Computed values

We ran HSE06 on the P-P pair (P_Si–P_Si) in beta-Si₃N₄ (space group P6₃/m, #176) (charge +1, spin 1/2, about C1 symmetry, nucleus: Si with 4 N at 1.72 to 1.75 Å, 5.99 Å from the atom with the most spin) (remark: this charge is never the stable one; the isotropic part lacks core polarization) and found that its A_iso(²⁹Si) is -22.9 MHz and its b(²⁹Si) (A∥ = a + 2b) is -1.42 MHz.

We ran DD-PBE0 on HSE06 geometries on interstitial Nb in diamond cubic Si (space group Fd-3m) (charge +1, spin 1, about C3v symmetry, nucleus: Si with 4 Si at 2.33 to 2.44 Å and 1 Nb at 2.49 Å, 2.49 Å from the atom with the most spin, mean of 3 alike) (remark: sensitive to the k-mesh; the isotropic part lacks core polarization) and found that its A_iso(²⁹Si) is 7.54 MHz and its b(²⁹Si) (A∥ = a + 2b) is 0.83 MHz.

When interstitial N next to interstitial N in 4H-SiC (space group P63mc) (4H polytype, charge +1, spin 1/2, about C1 symmetry, nucleus: Si with 2 N at 1.67 to 1.73 Å and 3 C at 1.79 to 2.24 Å, 1.67 Å from the atom with the most spin) is calculated with PBEsol on HSE06 geometries (remark: this charge is never the stable one; the isotropic part lacks core polarization), the A_iso(²⁹Si) is 13.9 MHz and the b(²⁹Si) (A∥ = a + 2b) is -0.67 MHz.

When the C-vacancy pair (C_N–V_O) in sinoite (Si₂N₂O) (charge +2, spin 1/2, about C1 symmetry, nucleus: Si with 1 O at 1.62 Å, 2 N at 1.71 to 1.75 Å and 1 C at 1.80 Å, 1.8 Å from the atom with the most spin) is calculated with HSE06 (remark: the isotropic part lacks core polarization), the A_iso(²⁹Si) is 38.6 MHz and the b(²⁹Si) (A∥ = a + 2b) is -1.21 MHz.

We ran HSE06 on the C-N pair (C_O–N_O) in quartz (SiO₂) (space group P3₂21, #154) (charge 0, spin 1/2, about C1 symmetry, nucleus: Si with 3 O at 1.62 to 1.64 Å and 1 C at 1.87 Å, 1.87 Å from the atom with the most spin) (remark: the isotropic part lacks core polarization) and found that its A_iso(²⁹Si) is 31.8 MHz and its b(²⁹Si) (A∥ = a + 2b) is -3.26 MHz.